Calculated properties

CuYGdO4 in No. 63; PBEsol+SOC; magnetic moment 1.0 μB/atom